Simulation summary

PtGeTe in Pca21 was studied in r2SCAN+D4, where its E_f equals -0.50 eV/atom.